First-principles data

Bi adatom on a free-standing 1H-WSe2 monolayer containing a single top-layer Se vacancy / HSE06+rVV10 on r²SCAN+rVV10 geometries (remark: the same calculation in r2SCAN+rVV10 missed its lab check) / binding energy at the most stable site, relative to the free atom (positive = bound) 3.38 eV / transition-state energy relative to the isolated atom, for passage through the sheet 4.30 eV / energy relative to an adatom on the pristine sheet at its deepest site -3.03 eV / energy of the penetration transition state referenced to the adatom on the pristine sheet 4.65 eV
aqueous cleavage of the Si-O bond of Si(CH2SiH3)(OH)2-OSiH3 (a cluster model of a low-k film or a silane's monolayer) by HF with H3O⁺, extra explicit H2O: 3, etchant: 1 mol/L, preassociated, mechanism: associative / ωB97M-V/SMD//B3LYP-D4 (remark: this method missed its lab check) / E_elec(RC) rel. to isolated reactants -43.5 kJ mol⁻¹ / electronic energy of TS1 (Si–F bond formation and 3 H transfers) relative to the separated reactants 1.3 kJ mol⁻¹ / electronic energy of intermediate 1 (adduct) referenced to the infinitely separated reactants -43.7 kJ mol⁻¹ / ΔE(TS2, H transfer) relative to separated reactants -41.2 kJ mol⁻¹ / ΔE_el(separated reactants → adduct IM2) -56.6 kJ mol⁻¹ / electronic energy change from the separated reactants to transition state 3 (hydrogen transfer) -19.3 kJ mol⁻¹
unsupported 6-cation-layer (001) slab cleaved from ferroelectric o-Hf0.5Zr0.5O2 (Pca21), [001] polar axis, layer-by-layer Hf/Zr ordering, in-plane lattice vectors relaxed, as-cut reference areas, adsorbate-free, faces assigned by as-cut polarity / r²SCAN+rVV10 (remark: not checked against measurements; the film left that phase as it relaxed, and what it became depends on the search; the k-mesh can miss a band edge) / ionization potential of the positively poled surface 8.33 eV / IE of the P⁻ face 8.32 eV / electron affinity (EA) on the face with positive polarisation charge 3.51 eV / electron affinity (negative polarization face) 3.51 eV / theoretical VBM–CBM gap (counting any surface states) 4.81 eV
gaseous bis(1-dimethylamino-2-methyl-2-propoxo)nickel (Ni(dmamp)2), N atom (bonded to 3 C and Ni; one of 2 alike), free gas-phase molecule / RPBE ΔSCF on r²SCAN+rVV10 geometries (remark: its lab check passed, but lacked some of these elements) / N 1s ionization potential (IP, relative to vacuum, aligned to one experimental line) 405.36 eV / N 1s chemical shift referenced to the nitrogen atom bonded to 3 H in the free NH3 molecule -0.16 eV
clean (110)-oriented RuAl surface, surface Ru atom (bonded to H, 6 Al and 4 Ru; level with the adsorbate-free surface's top heavy atom) beside reacted SiH2 (split into SiH (on Ru) and H (on Ru)), areal coverage of 1.00 per square nanometer / PBEsol ΔSCF on r²SCAN+rVV10 geometries (remark: its lab check passed, but had no case like this; its calibration, in a metal, may not carry over; other products may be lower) / Ru 3d5/2 BE (vs. E_F, one-point calibration to experiment) 278.61 eV
diamond cubic Si, In_Si-V_Si pair, N↑ − N↓ equivalent to 1 μB at q = 0 and 2 μB at q = -1 / HSE06 (remark: it has rearranged away from the named sites; the spin is unsure) / mass-weighted structural difference ΔQ = (Σ m_i ΔR_i²)^½ between charge states 0 and -1 0.69 amu^½ Å / max. atomic displacement, 0/-1 0.03 angstrom
the gas-phase dissociative ionization e⁻ + YI3 → YI2 + I⁺ + 2 e⁻ / PBE0-D3(BJ)//ωB97X-D3(BJ) (remark: not checked against measurements; includes a large, rough spin-orbit shift) / 0 K thermochemical limit for the reaction 14.24 eV
reaction Mo((CH3)3CN)N* → MoN* + (CH3)3CN* on Mo/N-terminated β-Mo2N(001) / harmonic transition-state theory on r²SCAN+rVV10//rev-vdW-DF2 (remark: the same calculation in rev-vdW-DF2 missed its lab check on barriers; the program warned about an electronic state) / base-10 logarithm of the forward reaction rate constant in s⁻¹ at 200 °C 2.3 / base-10 logarithm of the forward reaction rate constant in s⁻¹ at 300 °C 4.1 / base-10 logarithm of the forward reaction rate constant in s⁻¹ at 400 °C 5.3